{"formula": "CsLiHgSe2", "sg": "Cmme", "xc": "B1WC", "computed widest gap near the Fermi level [eV]": 3.005, "computed gap between filled and empty levels [eV]": 3.005}